DFT results

1. trigonal K2AlF6 (P-3m1, #164): HSE (remark: doubtful: the run may have ended in a false, metastable or unconverged electronic or spin state) lowest optical phonon at the zone centre (negative if imaginary) -125.8 cm⁻¹
2. K3NbS4 (I-43m): HSE calculated band gap 3.15 eV
3. K2CdBr2Cl2 (C2/m), -1.5% biaxial strain in the (001) plane: r²SCAN calculated smallest direct gap 4.176 eV
4. Cs2PbSb2 (Ibam): vdW-DF-C09 energy of formation -0.39 eV/atom